Computed values

The (110) surface of Sr3Cu2In4 [C2/m] (4.3 Å film) was studied in GGA-PBEsol, where its workfunction equals 2.9 eV.
Within HSE, the (001) Rh5In6 surface [Immm] (13.6 Å slab) is found to have a workfunction of 4.5 eV.
The (10-10) surface of AgAl5 [P-3m1] (5.0 Å film) was studied in HSE, where its workfunction equals 4.3 eV.
Within r²SCAN, the (110) surface of MgVCo2 [P4/mmm] (8.1 Å film) (remark: doubtful) is found to have a workfunction of 4.4 eV.